Relaxed structures from a DFT study of interstitial C near the interface of Si4O5N2 on Si(001)

They can include metastable forms and reference structures, such as a clean host or a free molecule. Learned potentials proposed many of the starting structures, and made any amorphous part.

A periodic cell (CH6N22O54Si154, charge -2), relaxed in r2SCAN:
237
Lattice="11.5491 0 0 0 11.5491 0 -0.5436 -0.5228 28.8671" pbc="T T T"
Si 2.272 3.016 0.182
O 10.945 7.263 0.163
O 0.396 11.465 0.323
O 3.291 11.414 0.383
Si 10.305 11.467 0.528
Si 9.403 3.817 0.572
O 5.091 6.019 0.581
Si 4.506 7.527 0.679
Si 4.93 11.277 0.663
Si 5.208 3.282 0.765
Si 9.509 7.439 1.022
Si 2.217 7.509 1.115
Si 1.829 0.023 1.189
C 1.674 3.776 1.627
O 5.535 8.076 1.821
Si 9.546 1.794 1.866
Si 5.39 5.219 2.031
Si 9.566 9.589 1.965
Si 5.456 1.496 2.141
Si 9.386 5.507 2.239
Si 1.713 5.469 2.286
Si 1.809 9.497 2.349
Si 5.516 9.66 2.297
Si 1.724 2.08 2.359
Si 7.549 1.731 3.279
Si 7.352 5.594 3.383
Si 7.609 9.646 3.385
Si 11.273 1.819 3.528
Si 11.345 9.476 3.533
Si 3.655 1.73 3.64
Si 3.646 5.608 3.595
Si 11.322 5.625 3.576
Si 3.663 9.576 3.741
Si 7.47 3.664 4.746
Si 7.481 7.602 4.701
Si 7.565 -0.072 4.824
Si 3.697 3.686 4.934
Si 11.312 3.709 4.923
Si 3.693 7.555 4.922
Si 11.305 7.557 4.891
Si 11.317 11.426 4.854
Si 3.63 -0.093 5.057
Si 1.724 3.688 6.244
Si 5.627 3.682 6.238
Si 9.365 3.713 6.21
Si 1.716 7.553 6.216
Si 5.639 7.582 6.213
Si 9.358 7.566 6.187
Si 5.641 11.429 6.233
Si 9.43 11.434 6.238
Si 1.658 -0.114 6.269
Si 1.706 1.787 7.622
Si 5.611 1.773 7.606
Si 9.416 1.798 7.598
Si 1.72 5.634 7.585
Si 5.63 5.641 7.568
Si 9.384 5.646 7.571
Si 1.697 9.486 7.565
Si 5.614 9.499 7.581
Si 9.39 9.491 7.567
Si 3.662 1.761 8.931
Si 3.676 5.644 8.923
Si 11.333 5.639 8.935
Si 3.637 9.505 8.892
Si 11.333 9.496 8.92
Si 7.508 1.765 8.974
Si 11.342 1.785 8.966
Si 7.503 5.652 8.976
Si 7.506 9.511 8.965
Si 3.644 -0.157 10.299
Si 11.352 -0.149 10.325
Si -0.191 3.704 10.301
Si 3.669 3.688 10.267
Si 7.498 3.696 10.291
Si -0.192 7.593 10.278
Si 3.645 7.601 10.266
Si 7.502 7.593 10.308
Si 7.497 -0.143 10.361
Si 1.756 3.668 11.64
Si 5.576 3.698 11.641
Si 9.42 3.655 11.622
Si 9.447 7.615 11.633
Si 5.559 7.669 11.629
Si 1.746 -0.163 11.693
Si 5.539 -0.148 11.689
Si 9.44 -0.143 11.699
Si 1.731 7.566 11.655
Si 9.467 5.625 12.847
Si 5.519 5.705 12.863
Si 5.54 1.773 13.029
Si 1.743 5.598 12.966
Si 1.734 1.764 13.063
Si 9.43 1.773 13.063
Si 1.789 9.465 13.077
Si 5.591 9.53 13.128
Si 9.431 9.498 13.079
Si 7.502 5.789 14.049
Si -0.226 5.45 14.251
Si 3.678 5.683 14.321
Si -0.197 1.718 14.443
Si 7.466 1.737 14.383
Si 3.658 1.821 14.448
Si -0.166 9.42 14.391
Si 3.686 9.461 14.535
Si 7.541 9.623 14.518
Si 7.316 3.872 15.286
Si -0.138 7.373 15.531
Si 7.515 7.555 15.606
Si -0.2 -0.24 15.794
Si 3.714 -0.102 15.815
Si -0.269 3.625 15.831
Si 3.599 3.815 15.755
Si 3.718 7.482 15.887
Si 7.616 -0.02 16.038
Si 9.067 3.87 16.733
Si 5.613 4.454 16.798
Si 9.478 7.092 16.778
Si 1.668 6.894 16.932
Si 1.723 0.171 17.02
Si 5.769 6.8 16.959
H 1.696 1.668 17.061
Si 1.687 4.393 17.054
Si 5.58 -0.058 17.277
N 9.281 5.433 17.418
Si 9.67 -0.054 17.452
O 8.309 2.76 17.76
O 1.352 7.866 18.237
O 5.38 10.107 18.21
O 6.041 3.954 18.347
N 5.648 1.346 18.376
N 9.779 7.632 18.425
O 10.248 1.109 18.496
O 1.962 3.723 18.542
O 6.275 6.958 18.526
O 9.466 10.233 18.463
Si 6.901 2.596 18.568
Si 9.707 6.002 18.948
Si 1.836 -0.061 19.35
Si 9.385 8.935 19.423
O 11.143 5.44 19.457
Si 4.434 9.936 19.543
N 3.557 -0.111 19.581
O 3.415 8.668 19.564
Si 4.539 1.315 19.727
Si 1.804 8.38 19.693
N 1.043 1.49 19.94
Si 7.143 7.043 19.894
Si 10.864 1.328 19.995
Si 1.923 3.037 20.009
N 7.799 8.648 20.016
O 7.406 2.299 20.068
N 8.498 5.912 20.134
N 1.188 9.994 20.082
N 3.493 2.518 20.522
O 1.372 7.097 20.68
O 7.573 -0.321 20.786
O 10.116 2.52 20.81
Si 0.459 5.698 20.812
O 10.363 9.04 20.771
O 5.414 9.697 20.812
O 10.595 0.011 20.887
O 1.338 4.29 20.971
H 6.159 6.813 20.953
Si 7.02 9.731 21.067
Si 7.045 1.166 21.187
Si -0.116 10.214 21.19
N 5.369 1.121 21.267
Si 9.037 5.648 21.741
H 2.879 0.525 22.031
Si 3.894 1.58 22.002
N 10.773 5.879 22.026
Si 9.25 2.653 22.199
O 8.659 4.153 22.238
O 7.972 1.662 22.412
O 8.123 6.703 22.564
O 7.344 9.278 22.602
O 0.488 10.418 22.692
Si 7.261 7.828 23.335
O 10.22 2.31 23.427
O 5.67 7.464 23.377
O 4.055 1.982 23.562
H 1.3 4.76 23.721
Si 11.003 6.186 23.712
O 10.827 7.771 24.055
Si 1.014 10.909 24.178
O 2.547 -0.091 24.297
H 7.164 4.373 24.321
N 0.911 5.497 24.294
O 3.261 8.101 24.343
O 9.696 5.555 24.448
O 0.109 0.59 24.712
Si 4.74 7.524 24.704
Si 3.642 0.997 24.83
Si 10.456 1.659 24.886
N 7.868 7.759 24.934
N 7.171 4.979 25.128
N 0.901 9.492 25.125
O 4.661 6.025 25.349
Si 8.441 6.098 25.32
O 4.936 0.223 25.414
Si 10.934 8.751 25.355
O 9.19 0.881 25.527
Si 2.226 8.518 25.549
O 9.813 9.902 25.471
O 10.752 2.924 25.823
O 3.071 1.999 25.936
N 5.398 8.605 25.864
Si 1.413 5.555 25.956
Si 5.805 5.15 26.136
Si 7.079 8.82 26.067
N 7.284 10.536 26.051
O 1.851 7.09 26.22
O 2.59 4.505 26.304
Si 8.909 11.012 26.259
O 2.982 9.419 26.641
Si 5.936 -0.1 26.678
N 5.209 3.658 26.713
O 10.928 7.876 26.707
Si 3.516 3.278 26.851
N 8.923 6.132 26.945
N 0.073 5.22 26.999
Si -0.357 3.559 27.241
Si 4.453 9.096 27.209
O 6.501 1.284 27.297
O 6.343 6.026 27.405
Si 10.519 6.473 27.434
O 7.502 8.36 27.569
O 0.876 2.605 27.657
O 9.24 -0.484 27.845
Si 6.166 2.766 27.921
N 5.097 10.534 27.911
Si 7.679 6.771 27.963
O 4.302 7.868 28.224
O 7.577 3.411 28.398
O 10.085 3.483 28.391
N 3.316 2.817 28.493
H 1.207 7.202 28.598

A periodic cell (CH6N22O54Si154, charge -2), relaxed in r2SCAN:
237
Lattice="11.5491 0 0 0 11.5491 0 -0.5436 -0.5228 28.8671" pbc="T T T"
O 10.927 7.306 0.137
O 3.297 11.327 0.334
O 0.391 11.36 0.303
Si 2.206 3.72 0.415
Si 10.303 11.424 0.506
Si 9.353 3.826 0.568
O 5.302 6.008 0.605
Si 4.579 7.462 0.636
Si 4.934 11.25 0.638
Si 5.19 3.288 0.794
Si 2.276 7.179 0.772
C 1.846 5.392 0.896
Si 9.497 7.444 1.001
Si 1.837 11.351 1.153
Si 9.561 1.787 1.829
O 5.462 8.062 1.868
Si 9.549 9.577 1.964
Si 5.473 1.472 2.125
Si 1.831 1.98 2.12
Si 5.451 5.215 2.073
Si 9.373 5.518 2.238
Si 1.81 9.235 2.229
Si 5.492 9.654 2.298
Si 1.701 5.616 2.654
Si 7.569 1.73 3.262
Si 11.386 1.894 3.389
Si 7.377 5.593 3.44
Si 7.594 9.639 3.38
Si 11.379 9.441 3.478
Si 3.651 1.785 3.581
Si 11.216 5.609 3.695
Si 3.74 5.651 3.685
Si 3.611 9.552 3.695
Si 7.492 7.615 4.729
Si 11.374 11.456 4.744
Si 7.57 -0.07 4.807
Si 7.492 3.642 4.763
Si 11.32 3.668 4.944
Si 11.297 7.59 4.934
Si 3.598 -0.076 4.978
Si 3.724 3.69 4.961
Si 3.73 7.595 4.982
Si 1.661 -0.099 6.241
Si 9.474 -0.103 6.176
Si 9.371 3.671 6.24
Si 1.727 7.558 6.233
Si 9.358 7.584 6.221
Si 5.618 11.435 6.183
Si 1.742 3.697 6.253
Si 5.653 3.655 6.262
Si 5.671 7.602 6.256
Si 5.623 1.746 7.609
Si 1.717 1.788 7.618
Si 9.425 1.761 7.61
Si 1.736 5.638 7.601
Si 5.648 5.631 7.569
Si 9.405 5.635 7.568
Si 1.704 9.505 7.557
Si 5.627 9.533 7.585
Si 9.411 9.526 7.556
Si 3.672 1.752 8.929
Si 3.694 5.639 8.928
Si 11.345 5.636 8.943
Si 3.647 9.515 8.888
Si 11.347 9.505 8.921
Si 7.517 1.724 8.977
Si 11.355 1.776 8.968
Si 7.523 5.635 8.972
Si 7.525 9.539 8.961
Si -0.18 -0.15 10.337
Si 3.655 -0.158 10.307
Si -0.18 3.696 10.303
Si 3.682 3.679 10.268
Si 7.513 3.674 10.28
Si -0.178 7.598 10.281
Si 3.658 7.604 10.261
Si 7.522 7.597 10.292
Si 7.515 -0.15 10.394
Si 9.428 3.643 11.623
Si 1.767 3.659 11.641
Si 5.592 3.685 11.638
Si 9.457 7.615 11.633
Si 5.578 7.668 11.62
Si 1.759 -0.165 11.704
Si 5.547 -0.152 11.701
Si 9.46 -0.151 11.718
Si 1.745 7.565 11.657
Si 9.476 5.618 12.841
Si 5.534 5.699 12.851
Si 5.554 1.769 13.035
Si 1.754 5.592 12.963
Si 1.746 1.761 13.071
Si 9.445 1.768 13.074
Si 1.804 9.462 13.082
Si 5.605 9.524 13.129
Si 9.451 9.492 13.089
Si 7.514 5.78 14.046
Si -0.216 5.44 14.249
Si 3.691 5.677 14.316
Si 7.478 1.728 14.39
Si -0.148 9.411 14.404
Si -0.182 1.714 14.453
Si 3.671 1.819 14.453
Si 3.703 9.456 14.54
Si 7.554 9.622 14.521
Si 7.325 3.864 15.29
Si -0.123 7.36 15.534
Si 7.525 7.55 15.6
Si -0.186 -0.244 15.806
Si 3.731 -0.103 15.823
Si -0.26 3.619 15.84
Si 3.609 3.812 15.758
Si 3.728 7.474 15.886
Si 7.625 -0.021 16.053
Si 9.071 3.862 16.741
Si 5.622 4.449 16.802
Si 9.487 7.086 16.775
Si 1.681 6.878 16.934
Si 1.74 0.172 17.026
Si 5.778 6.796 16.953
H 1.714 1.67 17.06
Si 1.699 4.384 17.064
Si 5.586 -0.053 17.299
N 9.285 5.429 17.414
Si 9.68 -0.052 17.464
O 8.311 2.761 17.779
O 1.364 7.855 18.233
O 5.378 10.106 18.219
N 5.654 1.342 18.411
O 6.043 3.953 18.353
N 9.782 7.629 18.421
O 10.249 1.11 18.515
O 6.278 6.967 18.518
O 9.477 10.232 18.469
Si 6.904 2.597 18.592
O 1.979 3.712 18.55
Si 9.707 6 18.944
Si 1.844 -0.062 19.356
O 11.142 5.433 19.449
Si 9.39 8.93 19.424
N 3.562 -0.113 19.605
O 3.418 8.663 19.569
Si 4.435 9.933 19.553
Si 1.807 8.373 19.69
Si 4.543 1.313 19.765
N 1.048 1.483 19.95
Si 7.142 7.046 19.888
Si 10.869 1.321 20.015
Si 1.926 3.032 20.021
N 7.803 8.651 20.014
O 7.404 2.31 20.096
N 8.491 5.909 20.121
N 1.188 9.988 20.067
N 3.492 2.518 20.551
O 1.366 7.093 20.677
O 7.567 -0.314 20.788
O 10.131 2.509 20.844
Si 0.452 5.693 20.809
O 10.37 9.029 20.771
O 5.417 9.694 20.818
O 10.601 0 20.9
H 6.153 6.816 20.941
O 1.331 4.286 20.973
Si 7.024 9.734 21.067
Si 7.049 1.171 21.213
Si -0.106 10.201 21.186
N 5.371 1.134 21.313
Si 9.023 5.642 21.729
Si 3.889 1.593 22.044
N 10.756 5.87 22.012
H 2.891 0.522 22.061
Si 9.254 2.659 22.226
O 8.636 4.149 22.222
O 7.991 1.648 22.434
O 8.112 6.703 22.544
O 7.343 9.278 22.601
O 0.524 10.394 22.677
Si 7.254 7.824 23.322
O 5.664 7.451 23.357
O 10.208 2.378 23.481
O 4.002 2.018 23.608
H 1.236 4.685 23.692
Si 10.985 6.165 23.7
O 10.835 7.752 24.048
Si 1.024 10.9 24.167
O 2.546 -0.084 24.327
H 7.134 4.368 24.304
N 0.89 5.452 24.253
O 3.26 8.112 24.316
O 9.665 5.545 24.427
O 0.094 0.573 24.659
Si 4.732 7.519 24.682
Si 3.622 1.016 24.878
Si 10.477 1.662 24.906
N 7.86 7.752 24.918
N 7.142 4.96 25.121
N 0.902 9.489 25.117
O 4.632 6.022 25.333
Si 8.414 6.085 25.31
Si 10.929 8.753 25.334
O 4.941 0.245 25.407
O 9.81 9.912 25.424
O 9.199 0.895 25.539
Si 2.221 8.5 25.526
N 5.396 8.608 25.832
O 10.874 2.852 25.892
Si 1.374 5.528 25.918
O 3.055 1.959 26.043
Si 7.077 8.822 26.046
N 7.284 10.541 26.03
Si 5.768 5.135 26.125
O 1.825 7.062 26.147
Si 8.912 11.009 26.237
O 2.533 4.472 26.318
Si 5.941 -0.092 26.667
N 5.155 3.658 26.736
O 10.9 7.905 26.697
O 2.977 9.353 26.657
Si 3.455 3.274 26.939
N 0.011 5.242 26.929
N 8.9 6.14 26.93
Si 4.47 9.082 27.193
O 6.496 1.291 27.304
Si -0.366 3.596 27.295
O 6.326 6.034 27.366
Si 10.496 6.496 27.41
O 7.488 8.366 27.552
O 9.243 11.036 27.824
O 0.83 2.728 27.926
Si 6.119 2.766 27.926
Si 7.655 6.774 27.943
N 5.101 10.531 27.887
O 4.408 7.869 28.235
O 7.505 3.437 28.434
O 9.988 3.542 28.357
H 1.23 7.334 28.425
N 3.253 2.929 28.616

A periodic cell (CH6N22O54Si154, charge -2), relaxed in r2SCAN:
237
Lattice="11.5491 0 0 0 11.5491 0 -0.5436 -0.5228 28.8671" pbc="T T T"
O 10.857 7.396 0.123
O 0.392 11.313 0.284
O 3.288 11.274 0.327
Si 10.305 11.411 0.516
Si 9.331 3.849 0.563
O 5.067 6.02 0.556
Si 4.484 7.527 0.623
Si 4.929 11.243 0.633
Si 5.309 3.241 0.793
Si 2.44 3.494 0.769
Si 2.164 7.798 0.908
Si 9.43 7.477 1.008
Si 1.829 11.335 1.148
Si 9.57 1.795 1.806
O 5.471 8.053 1.81
Si 1.215 5.934 1.856
Si 5.507 5.219 1.974
Si 9.508 9.6 1.974
Si 5.503 1.438 2.141
C 2.487 4.728 2.06
Si 1.857 1.782 2.215
Si 9.345 5.541 2.227
Si 5.488 9.636 2.283
Si 1.783 9.472 2.438
Si 7.594 1.707 3.261
Si 3.646 5.272 3.348
Si 11.377 1.91 3.378
Si 7.356 5.622 3.373
Si 7.568 9.637 3.388
Si 11.286 9.505 3.54
Si 3.697 1.655 3.629
Si 11.232 5.748 3.555
Si 3.666 9.492 3.757
Si 7.489 3.662 4.705
Si 3.59 7.342 4.72
Si 7.442 7.599 4.704
Si 7.565 -0.079 4.819
Si 11.339 -0.039 4.778
Si 11.392 3.771 4.819
Si 3.731 3.596 4.948
Si 11.227 7.618 4.934
Si 3.639 11.386 5.053
Si 9.421 3.721 6.124
Si 5.531 7.487 6.107
Si 9.455 -0.092 6.196
Si 5.667 3.636 6.227
Si 1.744 3.683 6.213
Si 1.699 7.52 6.152
Si 9.296 7.586 6.211
Si 1.653 11.431 6.239
Si 5.644 11.397 6.229
Si 5.627 5.605 7.533
Si 9.395 5.633 7.535
Si 5.569 9.426 7.515
Si 1.694 9.46 7.512
Si 9.386 9.519 7.549
Si 5.627 1.739 7.603
Si 1.707 1.782 7.596
Si 9.435 1.817 7.554
Si 1.722 5.624 7.557
Si 3.664 1.752 8.911
Si 11.347 1.776 8.944
Si 3.677 5.628 8.901
Si 7.508 5.626 8.941
Si 11.338 5.625 8.913
Si 3.624 9.491 8.865
Si 7.478 9.49 8.915
Si 11.339 9.477 8.892
Si 7.53 1.751 8.952
Si 3.649 7.588 10.247
Si -0.19 -0.165 10.302
Si 3.644 -0.169 10.279
Si 7.494 -0.167 10.329
Si -0.186 3.692 10.286
Si 3.67 3.676 10.254
Si 7.502 3.68 10.274
Si -0.184 7.58 10.265
Si 7.517 7.577 10.276
Si 9.424 3.64 11.61
Si 1.759 3.656 11.629
Si 5.58 3.685 11.625
Si 1.739 7.558 11.646
Si 9.454 7.604 11.62
Si 5.572 7.658 11.603
Si 1.749 -0.17 11.68
Si 5.543 -0.152 11.668
Si 9.441 -0.171 11.676
Si 9.474 5.611 12.835
Si 5.53 5.695 12.845
Si 5.548 1.764 13.02
Si 9.434 1.752 13.047
Si 1.751 5.587 12.956
Si 1.741 1.754 13.057
Si 1.796 9.461 13.073
Si 5.606 9.523 13.111
Si 9.444 9.487 13.077
Si 7.51 5.773 14.042
Si -0.217 5.442 14.244
Si 3.69 5.671 14.312
Si -0.192 1.709 14.437
Si 7.474 1.724 14.38
Si 3.668 1.815 14.443
Si -0.155 9.421 14.403
Si 3.704 9.458 14.529
Si 7.551 9.62 14.518
Si 7.329 3.858 15.289
Si -0.123 7.364 15.529
Si 7.526 7.543 15.594
Si -0.187 -0.231 15.816
Si 3.739 -0.101 15.819
Si -0.259 3.618 15.828
Si 3.615 3.807 15.755
Si 3.733 7.472 15.877
Si 7.634 -0.02 16.054
Si 9.078 3.861 16.741
Si 5.63 4.441 16.809
Si 9.49 7.084 16.772
Si 1.686 6.874 16.926
Si 1.75 0.177 17.028
Si 5.784 6.79 16.953
H 1.723 1.674 17.066
Si 1.704 4.374 17.061
Si 5.597 -0.047 17.3
N 9.292 5.427 17.418
Si 9.691 -0.027 17.494
O 8.324 2.761 17.784
O 1.377 7.842 18.235
O 5.382 10.107 18.215
N 5.677 1.335 18.432
O 6.056 3.946 18.362
N 9.784 7.63 18.419
O 6.294 6.97 18.517
O 9.498 10.239 18.481
O 10.243 1.125 18.573
Si 6.925 2.595 18.609
O 1.98 3.706 18.553
Si 9.714 6.002 18.947
Si 1.859 -0.059 19.36
Si 9.405 8.932 19.424
O 11.145 5.435 19.465
N 3.578 -0.108 19.619
O 3.432 8.662 19.57
Si 4.445 9.935 19.552
Si 1.822 8.368 19.687
Si 4.565 1.314 19.784
Si 7.154 7.055 19.888
N 1.062 1.48 19.971
Si 1.94 3.032 20.028
N 7.816 8.66 20.018
Si 10.885 1.318 20.069
O 7.44 2.313 20.113
N 8.503 5.916 20.132
N 1.203 9.983 20.059
N 3.507 2.52 20.562
O 1.375 7.093 20.683
O 7.586 -0.305 20.819
Si 0.462 5.693 20.819
O 10.39 9.012 20.769
O 5.43 9.706 20.816
O 10.618 -0.02 20.928
H 6.165 6.83 20.943
O 10.193 2.488 20.968
O 1.347 4.289 20.979
Si 7.035 9.742 21.071
Si 7.082 1.186 21.242
Si -0.085 10.181 21.184
N 5.398 1.158 21.338
Si 9.034 5.642 21.739
N 10.771 5.858 22.035
H 2.929 0.517 22.076
Si 3.907 1.606 22.061
O 8.643 4.155 22.245
Si 9.285 2.676 22.326
O 8.027 1.648 22.475
O 8.116 6.696 22.558
O 7.336 9.272 22.605
O 0.564 10.363 22.669
Si 7.245 7.818 23.319
O 5.656 7.435 23.361
O 3.986 2.044 23.625
O 10.176 2.501 23.659
H 1.297 4.76 23.75
Si 10.985 6.175 23.723
O 10.816 7.771 24.022
Si 1.032 10.895 24.155
O 2.545 -0.073 24.339
H 7.091 4.396 24.304
N 0.882 5.477 24.33
O 3.237 8.09 24.324
O 9.67 5.558 24.466
O 0.085 0.571 24.601
Si 4.719 7.514 24.683
Si 3.603 1.041 24.895
N 7.853 7.758 24.916
Si 10.556 1.696 25.016
N 7.121 4.966 25.137
N 0.892 9.491 25.116
O 4.61 6.02 25.344
Si 8.394 6.093 25.317
Si 10.911 8.772 25.306
O 4.928 0.277 25.42
O 9.806 9.945 25.402
Si 2.213 8.511 25.538
O 9.273 0.947 25.665
N 5.388 8.622 25.814
Si 1.375 5.559 25.995
Si 7.069 8.839 26.028
N 7.291 10.559 26.004
O 3.015 1.977 26.063
O -0.378 2.741 26.079
Si 5.744 5.137 26.144
O 1.843 7.09 26.226
Si 8.919 11.025 26.254
O 2.505 4.478 26.43
O 2.981 9.415 26.619
Si 5.95 -0.082 26.654
O 10.869 7.91 26.659
N 5.139 3.651 26.75
N 8.859 6.151 26.942
Si 3.446 3.261 27
N 0.012 5.29 27.016
Si 4.46 9.108 27.172
O 6.556 1.296 27.253
Si -0.298 3.643 27.436
O 6.285 6.038 27.391
Si 10.444 6.532 27.411
O 7.455 8.383 27.541
O 9.22 10.974 27.843
Si 6.152 2.749 27.893
Si 7.611 6.795 27.947
N 5.109 10.543 27.88
O 4.345 7.877 28.191
O 9.92 3.536 28.297
O 0.84 3.065 28.388
O 7.495 3.478 28.416
H 1.142 7.765 28.466
N 3.321 2.827 28.664

A periodic cell (CH6N22O54Si154, charge -2), relaxed in r2SCAN:
237
Lattice="11.5491 0 0 0 11.5491 0 -0.5436 -0.5228 28.8671" pbc="T T T"
O 10.874 7.29 0.12
O 0.427 11.346 0.317
O 3.342 11.374 0.385
Si 9.124 3.781 0.506
Si 10.332 11.409 0.535
Si 2.284 3.566 0.736
O 5.268 5.943 0.714
Si 4.631 7.446 0.698
Si 4.979 11.272 0.68
Si 9.444 7.429 0.997
Si 2.326 7.509 1.063
Si 1.869 11.362 1.171
Si 4.822 3.193 1.717
Si 9.608 1.784 1.824
O 5.592 8.074 1.855
Si 9.573 9.556 1.982
Si 1.85 5.482 2.13
Si 5.524 5.286 2.24
Si 9.398 5.469 2.183
Si 1.901 1.828 2.288
Si 5.553 9.662 2.321
Si 5.695 1.243 2.396
Si 1.86 9.393 2.379
Si 7.747 1.658 3.405
Si 11.402 1.831 3.438
Si 11.413 5.54 3.439
Si 7.646 9.639 3.428
Si 7.484 5.613 3.487
Si 11.374 9.421 3.526
Si 3.67 5.627 3.625
Si 3.747 1.669 3.69
Si 3.706 9.569 3.778
Si 7.556 3.635 4.787
Si 11.358 7.472 4.841
Si 7.557 7.61 4.767
Si 11.387 11.413 4.812
Si 3.739 3.675 4.936
Si 11.396 3.682 4.876
Si 7.676 11.42 4.921
Si 3.706 7.55 4.967
Si 3.668 11.417 5.14
Si 1.775 3.667 6.244
Si 5.679 3.655 6.24
Si 9.461 3.679 6.212
Si 1.73 7.532 6.235
Si 9.447 7.535 6.205
Si 5.679 7.554 6.229
Si 1.679 11.395 6.3
Si 5.708 11.392 6.266
Si 9.552 11.376 6.277
Si 5.655 1.748 7.615
Si 1.739 1.766 7.624
Si 9.488 1.765 7.602
Si 1.764 5.608 7.595
Si 5.675 5.61 7.574
Si 9.453 5.614 7.577
Si 9.491 9.445 7.602
Si 1.706 9.455 7.592
Si 5.658 9.466 7.604
Si 3.698 1.738 8.93
Si 3.717 5.622 8.932
Si 3.667 9.479 8.897
Si 7.562 1.74 8.967
Si -0.158 1.766 8.987
Si -0.166 5.618 8.955
Si 7.557 5.618 8.973
Si -0.166 9.468 8.986
Si 7.565 9.476 8.966
Si 3.671 -0.178 10.301
Si -0.154 3.684 10.317
Si 3.699 3.663 10.27
Si 7.539 3.667 10.292
Si -0.151 7.56 10.319
Si 3.674 7.582 10.278
Si 7.547 7.563 10.313
Si -0.158 -0.161 10.355
Si 7.538 -0.17 10.356
Si 1.79 3.648 11.648
Si 9.452 3.634 11.63
Si 5.61 3.673 11.635
Si 5.595 7.648 11.628
Si 1.783 -0.175 11.71
Si 5.573 -0.169 11.676
Si 9.469 -0.158 11.71
Si 1.77 7.545 11.682
Si 9.479 7.592 11.653
Si 9.488 5.601 12.856
Si 5.542 5.68 12.855
Si 5.562 1.749 13.022
Si 1.77 5.573 12.977
Si 1.759 1.751 13.075
Si 9.449 1.757 13.072
Si 1.811 9.454 13.09
Si 5.619 9.517 13.122
Si 9.456 9.485 13.088
Si 7.518 5.766 14.046
Si -0.204 5.433 14.254
Si 3.703 5.658 14.322
Si -0.178 1.71 14.449
Si 7.479 1.718 14.384
Si -0.148 9.419 14.41
Si 3.682 1.811 14.451
Si 3.712 9.452 14.534
Si 7.561 9.617 14.521
Si 7.316 3.852 15.282
Si -0.13 7.36 15.528
Si 7.517 7.543 15.588
Si -0.196 -0.231 15.816
Si 3.73 -0.109 15.816
Si -0.258 3.617 15.834
Si 3.615 3.799 15.765
Si 3.723 7.47 15.871
Si 7.629 -0.025 16.05
Si 9.069 3.855 16.721
Si 5.626 4.445 16.803
Si 9.474 7.079 16.758
Si 5.762 6.793 16.93
Si 1.676 6.876 16.919
Si 1.738 0.18 17.019
H 1.726 1.677 17.056
Si 1.695 4.382 17.055
Si 5.588 -0.054 17.281
N 9.261 5.424 17.395
Si 9.674 -0.032 17.484
O 8.316 2.755 17.761
O 1.361 7.856 18.216
O 5.372 10.11 18.208
N 5.658 1.351 18.382
O 6.056 3.958 18.356
N 9.751 7.622 18.407
O 1.952 3.721 18.549
O 6.236 6.99 18.498
O 9.473 10.231 18.462
O 10.219 1.117 18.566
Si 6.914 2.598 18.581
Si 9.661 5.994 18.93
Si 1.828 -0.052 19.346
O 11.094 5.421 19.438
Si 9.368 8.925 19.405
Si 4.42 9.943 19.536
N 3.551 -0.1 19.577
O 3.405 8.671 19.566
Si 4.539 1.326 19.724
Si 1.793 8.376 19.674
Si 7.097 7.064 19.866
N 1.031 1.488 19.961
Si 1.903 3.042 20.019
N 7.778 8.66 19.997
N 1.172 9.99 20.046
Si 10.855 1.32 20.062
O 7.431 2.31 20.08
N 8.429 5.91 20.097
N 3.481 2.525 20.523
O 1.329 7.098 20.658
O 10.351 9.011 20.746
O 7.575 -0.304 20.778
Si 0.403 5.704 20.792
O 5.402 9.719 20.804
O 10.595 -0.015 20.929
O 10.153 2.493 20.949
H 6.103 6.848 20.918
O 1.29 4.298 20.968
Si 7.009 9.752 21.046
Si 7.058 1.182 21.199
Si -0.123 10.173 21.167
N 5.377 1.146 21.262
Si 8.951 5.656 21.706
H 2.892 0.509 22.01
Si 3.892 1.579 21.993
N 10.68 5.92 21.971
O 8.597 4.162 22.223
Si 9.237 2.681 22.301
O 7.979 1.651 22.446
O 8.029 6.712 22.529
O 7.316 9.301 22.584
O 0.507 10.305 22.66
Si 7.189 7.854 23.305
O 5.59 7.518 23.35
O 4.039 1.964 23.555
O 10.124 2.491 23.633
Si 10.877 6.269 23.644
H 1.114 4.793 23.674
O 10.719 7.852 23.995
Si 0.986 10.865 24.128
O 2.517 -0.141 24.245
N 0.767 5.577 24.21
H 7.078 4.416 24.259
O 9.597 5.617 24.41
O 3.179 8.136 24.361
O 0.045 0.556 24.555
Si 4.668 7.567 24.685
Si 3.576 0.97 24.796
N 7.79 7.792 24.906
Si 10.506 1.671 24.981
N 7.081 5.001 25.082
N 0.845 9.504 25.149
O 4.579 6.068 25.322
Si 8.338 6.132 25.289
Si 10.857 8.791 25.322
O 4.852 0.208 25.426
O 9.75 9.952 25.434
O 9.22 0.939 25.646
Si 2.149 8.505 25.584
O 2.909 1.968 25.849
N 5.336 8.645 25.842
Si 1.215 5.571 25.87
O 2.379 4.484 26.026
Si 7.018 8.854 26.047
O -0.438 2.709 26.05
Si 5.706 5.15 26.082
N 7.246 10.576 26.055
O 1.716 7.073 26.199
Si 8.877 11.037 26.284
N 5.037 3.665 26.579
Si 5.869 -0.099 26.678
Si 3.301 3.333 26.67
O 10.819 7.902 26.661
O 2.917 9.321 26.737
N 8.81 6.17 26.913
N -0.091 5.23 26.954
Si 4.428 9.058 27.238
O 6.367 1.31 27.296
Si 11.032 3.602 27.412
O 6.259 5.984 27.376
Si 10.401 6.509 27.389
O 7.398 8.365 27.553
Si 5.793 2.735 27.863
Si 7.57 6.774 27.942
N 5.081 10.506 27.915
O 9.23 10.995 27.866
O 9.545 3.505 28.065
O 4.395 7.799 28.238
C 3.127 2.949 28.416
O 0.467 3.012 28.514
H 1.242 7.19 28.573
O 7.055 3.321 28.717
N 4.395 2.525 28.849
